DFT results

With r2SCAN + harmonic transition-state theory, we obtain for a regular C-C bond near the interface of SiO2 on the polar faces of 4H-SiC (model 4) (1.1 Å into the 4H-SiC from interface 1, the Si face, (0001), of 4H-SiC against SiO2, total charge 0, reaction: C-C + H2O → C-OH + H-C) (remark: one path at one site in one model; only H's modes are counted, with one too many at the saddle; no tunnelling; not checked against measurements) a forward-rate isotope ratio, H over D, at T = 125 °C of 1.3, a forward-rate isotope ratio, H over D, at T = 400 °C of 1.2, a reverse-rate isotope ratio, H over D, at T = 125 °C of 1.0 and a reverse-rate isotope ratio, H over D, at T = 400 °C of 1.0.
With r2SCAN+rVV10, we obtain for the etch step (*Si)2(*SiH)SiH + Br(g) → (*Si)2(*SiH)Si• + HBr(g) (Br• taking H) on H-terminated Si(100)-(2×1) (one H per dimer atom) (A$_{cell}$ = 1.18 nm²) (remark: the saddle may be that of another motion) a zero-point correction to the activation barrier (from the start of the path) of 0.01 eV.
Calculations on a Ga atom (with a share of the trapped electrons; neighbours O at 1.87, 1.94 and 1.98 Å; nearest metal In at 2.69 Å; 2.42 Å from the defect) at interstitial H (charge -1; as a hydroxyl; nearest metals Ga at 2.4 Å, Ga at 2.7 Å, Ga at 2.7 Å, Zn at 2.7 Å and Zn at 2.7 Å) in a-In–Ga–Zn–O with cation ratio In:Ga:Zn = 1:3:2 with r2SCAN (remark: not checked against measurements; a learned potential made the glass; metals trap two of the electrons, and in HSE06 such forms are almost never as stable as charge +1; includes a lasting rearrangement of the glass; without the cell's charged background, about 0.2 eV higher per unit of positive charge; with the core hole its sign may differ) yield an initial-state Ga 1s core-level shift (CLS) from the mean Ga binding energy in the defect-free film of 0.36 eV and an initial-state Ga 1s core-level binding energy shift relative to the same atom in the defect-free structure of 0.38 eV.
Calculations on the gas-phase reaction InMe2Et → InMeEt + Me with a collision-limit estimate on PBE0-D3(BJ) (remark: not checked against measurements) yield an upper limit of log10 k∞ (k∞ in s⁻¹) at 400 °C of -2.3.
With DD-PBE0 on HSE06 geometries, we obtain for the gallium-vacancy pair (GaAl–VO) in theta-Al$_2$O$_3$ (charge -1, spin 1/2, on the Al site with 4 O at a mean 1.77 Å and the O site with 3 Al at a mean 1.79 Å, about C1 symmetry, nucleus: O with 2 Al at 1.80 to 1.84 Å and 1 Ga at 1.91 Å, 4.36 Å from the atom with the most spin) a Fermi contact hyperfine coupling a$_{iso}$ of ¹⁷O of -63.4 MHz, a ¹⁷O dipolar hyperfine coupling T (A∥ = a$_{iso}$ + 2T) of -6.23 MHz, a ¹⁷O quadrupole coupling constant of 2.64 MHz and a spin density integrated over the atom's Voronoi cell of 0.041 electrons.
Calculations on the aqueous cleavage of the Si-Si bond of Si(SiH3)(OH)2-SiH3 (a cluster model of silicon) by water (6 further explicit waters, in pure water, associative path) with r2SCAN-D4/SMD//B3LYP-D4 (remark: this method missed its lab check; the change with temperature is unreliable) yield a log10 of the per-bond transition state theory rate in s⁻¹ at 80 °C in pure H2O of 0.6 and a log10 of the per-bond transition state theory rate in s⁻¹ at 160 °C in pure H2O of 1.1.
Calculations on a gold atom occupying a gallium lattice site (AuGa) in ZB GaAs (N↑ − N↓ equivalent to 1 μB at q = -1 and 0 μB at q = -2) with r2SCAN + one-dimensional multiphonon theory with HSE06 coupling (remark: from an extrapolated curve; other routes probably dominate; such values missed their lab check badly, and real capture can be far faster) yield a hole-capture cross section of the -2 charge state at 300 K, direct multiphonon process of 9.6e-22 cm².
Calculations on a surface O atom (bonded to 3 Mg, and to Al of the adsorbate; 0.3 Å above the adsorbate-free surface's top heavy atom) beside the adsorbed product of the step AlMe3 → AlMe2* + Me* on clean (100)-oriented MgO surface (θ = 0.71 nm⁻²) with HSE06 ΔSCF on r2SCAN+rVV10 geometries (remark: its lab check passed, but had no case like this; the product may have lower forms) yield a BE(O 1s) relative to E$_{vac}$ of the surface prior to adsorption (single-line experimental calibration) of 534.13 eV and an O 1s core-level shift with respect to the substrate line of 0.44 eV.
Calculations on a freestanding nanowire (growth direction [100], diameter 2.33 nm) of NiAl [Pm$\bar{3}$m] (104 atoms per unit cell, composition Al$_{52}$Ni$_{52}$, T = 300 K, transport along the wire axis) with PBEsol on rescaled r2SCAN geometries (remark: not checked against measurements) yield a G$_{ball}$ of 42.2 G₀, a ballistic Landauer conductance per cross-sectional area G/A of 0.767 ×10¹⁵ S/m², a (G$_{bal}$/A)/(G$_{bal}$/A)_bulk of 0.771 and a σ/σ$_{bulk}$ in the constant relaxation time approximation with τ = τ$_{bulk}$ of 0.448.
Calculations on an F atom (in F3W; bonded to W; one of 2 alike) of the adsorbed product of the step WF5* → WF4* + F* (earlier: WF6 dissociates at its bond to F) on β-Si$_3$N$_4$ (0001) surface without adsorbates (θ = 0.67 nm⁻²) with PBEsol ΔSCF on r2SCAN+rVV10 geometries (remark: not checked against measurements; the surface is metastable, as it has a lower form; the product may have lower forms; less sure, as electrons probably drifted into a level that the hole pulls down) yield a F 1s binding energy minus that of F bonded to W in gaseous WF$_6$ of -3.54 eV.
With LAK on r2SCAN geometries, we obtain for a Ga atom (neighbours O at 1.81, 1.84, 1.85 and 1.87 Å; nearest metal Ga at 3.01 Å; 4.33 Å from the defect) at an O vacancy with one H 2.8 Å away (charge 0; as H on metal; the missing O was bonded to 1 In and 2 Ga; the metals nearest to the vacant site are Ga at 2.1 Å, In at 2.2 Å, Ga at 2.6 Å, In at 2.8 Å and Ga at 3.2 Å) in non-crystalline In-Ga oxide of metal composition In:Ga = 1:5 (remark: a learned potential made the glass; this form is never the stable one in HSE06) a spin-up minus spin-down s-electron count in the atomic PAW sphere of 0.003 electrons, an on-site p spin magnetisation within the PAW radius of 0.003 electrons and a d-projected spin population within the atomic PAW sphere of 0.001 electrons.
With r2SCAN ΔSCF on r2SCAN+rVV10 geometries, we obtain for a Cl atom (bonded to 2 Ga of the surface) of reacted HfCl4 (split into Cl3Hf (on F and Ga) and Cl (on Ga)) on β-Ga$_2$O$_3$(010) fluorinated with 2.9 terminal F and 8.7 bridging F per nm² (θ = 0.73 nm⁻²) (remark: not checked against measurements; the surface is metastable, as it has a lower form; other products may be lower) a Cl 2p3/2 binding energy minus that of Cl bonded to Hf in gaseous HfCl$_4$ of -0.16 eV, an initial-state component of the Cl 2p3/2 binding energy shift with respect to Cl bound to Hf in gaseous HfCl$_4$ of 1.07 eV and a screening contribution to the Cl 2p3/2 binding energy shift with respect to Cl bound to Hf in gaseous HfCl$_4$ of -1.23 eV.
With rev-vdW-DF2 with spin-orbit coupling, we obtain for a bilayer of HfSSe (S-Hf-Se from the bottom) on HfS2 in AbC BaC stacking (sites lettered from the bottom, anions in capitals, strained to a common lattice) (remark: not checked against measurements) a Γ-point valence band edge referenced to the upper vacuum level of -5.693 eV, a share of the VBM partial charge density in layer 1 from the bottom of 0.00 %, a share of the VBM partial charge density in layer 2 from the bottom of 100 %, a CBM at M vs. vacuum (top surface) of -5.339 eV, a fraction of the CBM state localized on layer 1 from the bottom of 97 % and a fraction of the CBM state localized on layer 2 from the bottom of 3 %.
With r2SCAN+rVV10//rev-vdW-DF2, we obtain for the reaction Ru(Me-amd)2(CO)2* → Ru(Me-amd)2(CO)* + CO* on Al-terminated RuAl(100) precovered with 14.9 Al per nm² (1.61 nm² cell, Me-amd: N,N'-dimethylacetamidinate) (remark: the same calculation in rev-vdW-DF2 missed its lab check on clean surfaces' barriers; the surface itself rearranges; the saddle has no imaginary mode on a rigid slab; the layer is metastable; an earlier saddle may be higher) a barrier height from the adsorbed reactant to the transition state of 0.92 eV.
Calculations on antisite indium on the phosphorus sublattice (InP) in cubic InP [F$\bar{4}$3m] (charge +3, spin 1/2, about Cs symmetry, nucleus: In with 3 P at 2.49 to 2.56 Å and 1 In at 2.87 Å, 2.87 Å from the atom with the most spin, mean of 2 alike) with DD-PBE0 on HSE06 geometries (remark: this charge is never the stable one) yield a spin density integrated over the atom's Voronoi cell of 0.138 electrons.
With r2SCAN + one-dimensional multiphonon theory with HSE06 coupling, we obtain for As on Si's site next to interstitial H in 4H-SiC [P63mc] (on the hexagonal site of Si, net spin 0 μB at charge +2 and 1 μB at charge +1, in a metastable form at charge +1) (remark: a lower electronic state was found; one charge is never the lowest (negative U); the pair isn't bound at some charges; one vibration describes it poorly; from an extrapolated curve; near or past the s-wave limit, so it only shows fast capture; such values missed their lab check badly, and real capture can be far faster) an electron capture cross section by direct multiphonon emission at 300 K for the defect in charge state +2 of 1.1e-13 cm².
With r2SCAN on HSE06 geometries, we obtain for Zr on Si's site next to interstitial F in alpha-quartz SiO2 [P3221] (charge 0, spin 1/2, about C1 symmetry, nucleus: Zr with 4 O at 1.91 to 2.16 Å and 1 F at 2.07 Å, part of the defect, 2.16 Å from the atom with the most spin) (remark: the isotropic part is numerically unsure by about 3 MHz; the isotropic part lacks core polarization; in a test radical the isotropic part was over 25% off the all-electron value) an isotropic hyperfine parameter a for zirconium-91 of 14.9 MHz.
Calculations on a recoiling N atom in BN (hexagonal BN structure, bonded to 3 B, 192-atom cell at 0 K, at r2SCAN+rVV10's lattice, kicked along [0.16 -1 0.84 0.47], 60° from pointing at a bonded neighbour, on a line that passes 1.0 Å from the N atom 4.2 Å ahead, one trajectory after a recoil of 24.8 eV) with r2SCAN molecular dynamics yield a kinetic energy of the primary knock-on atom at 2.43 fs of 22.07 eV, a kinetic energy of the primary knock-on atom at 3.66 fs of 19.88 eV, a kinetic energy of the primary knock-on atom at 5.6 fs of 16.75 eV, a kinetic energy of the primary knock-on atom at 7.7 fs of 13.71 eV, a kinetic energy of the primary knock-on atom at 11.66 fs of 9.22 eV and a kinetic energy of the primary knock-on atom at 17.53 fs of 5.10 eV.
With r2SCAN+rVV10//rev-vdW-DF2, we obtain for the reaction SiH3CH3* → SiH2CH3* + H* on Si-terminated Mo3Si(110) precovered with 11.1 C per nm² (1.35 nm² cell) (remark: the same calculation in rev-vdW-DF2 missed its lab check on clean surfaces' barriers; the surface itself rearranges; the layer rearranges into a lower form than its reference; the layer has a lower arrangement that the search missed; counts from the reactant's rearranged layer; may include a further rebuilding of the surface) a reverse activation barrier from the separately adsorbed products of 1.26 eV.
Calculations on interstitial H in amorphous In-Sn-Zn oxide (In:Sn:Zn = 4:1:1) (charge +1, as a hydroxyl whose O is bonded to In at 2.19 Å, In at 2.24 Å, In at 2.26 Å, with the next O 2.02 Å from H) with r2SCAN (remark: a learned potential made the glass; this method's wavenumbers just missed their lab check) yield a harmonic O–H bond-stretching wavenumber of 3442 1/cm, an O–H distance of 0.984 Å and a H Bader charge of 0.61 e.
With HISS, we obtain for C on O's site near the interface of amorphous HfO2 on amorphous InGa3Zn2O8 (6.8 Å into the amorphous InGa3Zn2O8 from interface 2) (remark: one site in one model; the glass itself may hold the carrier; the defect moves or rebonds away from this site; includes a wider rearrangement of the stack; an unsure charge correction; the same calculation in HSE06 missed its lab check) a thermodynamic charge-state transition energy (+6/-2) measured from the valence band top of amorphous InGa$_3$Zn$_2$O$_8$ of 3.58 eV.
With RPBE, we obtain for Br at the Σ5 (310)[001] symmetric tilt grain boundary in bcc Mo (one solute atom per 0.78 nm²) (remark: only its sign in r2SCAN was checked against measurements) a Rice-Wang change in work of separation per solute atom, solute at its most stable site on either fracture surface (negative if embrittling) of -4.94 eV.
Calculations on the gas-phase reaction [AlH2Me]2 → 2 AlH2Me with ωB97M-V//PBE0-D3(BJ) (remark: not checked against measurements) yield a reaction Gibbs free energy at 500 K and 1 bar of 51 kJ/mol and a reaction Gibbs free energy at 700 K and 1 bar of 16 kJ/mol.
With HSE06 on r2SCAN geometries, we obtain for an O atom (bonded to 3 Ga; 3.88 Å from the defect) at an O vacancy holding one H (charge +1; as H on metal; the missing O was bonded to 2 Ga and 1 Zn; nearest metals Ga at 1.8 Å, Ga at 2.2 Å, Zn at 2.4 Å, Ga at 2.9 Å and Ga at 3.1 Å) in non-crystalline Ga-Zn oxide of metal composition Ga:Zn = 5:1 (remark: such values missed their lab check; a learned potential made the glass) a ¹⁷O quadrupole coupling C_Q (eQV_zz/h) of 6.24 MHz.